DFT results

1. α-quartz germanium dioxide, neutral O_i center, germanium-rich, 27 atoms/cell: DFT-PBE (remark: doubtful: it includes the strain energy of another functional's geometry) E_f 4.4 eV
2. ordered Cd0.8Zn0.2Se0.8Te0.2 in Cm, #8, neutral V_Se center (site 4 of 4), 30-atom supercell, referenced to the pure elements: MS2 (remark: doubtful: it includes the strain energy of another functional's geometry) E_f 3.2 eV
3. cubic Laves phase NaAu2, neutral V_Na center, sodium-rich, 24 atoms/cell: DFT-PBE E_f 1.4 eV
4. Au2P3 in C2/m, #12, neutral N_i center, gold-rich, 30 atoms/cell: DFT-PBEsol E_f 1.5 eV